{"formula": "clean β-Ga₂O₃(010)", "case": "ordered monolayer of the carboxylic acid C7H6O2 (R-COOH → RCOO* + H*, R = phenyl, H* on a surface anion), 1.46 molecules/nm², 1 per cell", "xc": "rev-vdW-DF2", "remark": "this kind of calculation missed its lab check; such tilts were far too large", "chain tilt angle from the surface normal [degrees]": 50}
{"formula": "adsorbate-free Rh(111) surface", "case": "ordered monolayer of the thiol C12H23F3S (R-SH → RS* + ½ H2, R = 12,12,12-trifluorododecyl), 3.22 molecules/nm², 1 per cell", "xc": "rev-vdW-DF2", "remark": "this kind of calculation missed its lab check; such tilts were far too large", "chain tilt angle from the surface normal [degrees]": 55}
{"formula": "bare anatase TiO2(101)", "case": "ordered monolayer of the carboxylic acid C12H25NO2 (R-COOH → RCOO* + H*, R = 11-aminoundecyl, H* on a surface anion), 2.58 molecules per nm², 1 per cell", "xc": "rev-vdW-DF2", "remark": "this kind of calculation missed its lab check; such tilts were far too large", "chain tilt angle from the surface normal [degrees]": 64}
{"formula": "adsorbate-free Mo(110) surface", "case": "ordered monolayer of the alcohol C4H10O (R-OH → RO* + ½ H2, R = butyl), 4.77 molecules/nm², 1 per cell", "xc": "rev-vdW-DF2", "remark": "this kind of calculation missed its lab check; such tilts were far too large", "chain tilt angle from the surface normal [degrees]": 40}